DFT results

Task: estimate the WC result for K₂Au₈Sn₃Ge [Fmm2] (remark: doubtful: it includes the strain energy of another functional's geometry).
Answer: energy of mixing from KAu4Sn2 and KAu4Ge2 in the I4/mcm structure 2.502 meV/atom